Simulation summary

- CaPt$_{5}$ (P6/mmm): PBEsol+SOC calculated E$_{g}$ 0.0 eV
- Sc2Te3 (P21/m): vdW-DF calculated E$_{g}$ 0.5 eV
- ZnVAlO$_{4}$ (Imma): DFT (r2SCAN) calculated E$_{g}$ 0.0 eV
- TiTa$_{2}$N (P4/nmm): hybrid DFT (HSE06) calculated E$_{g}$ 0.0 eV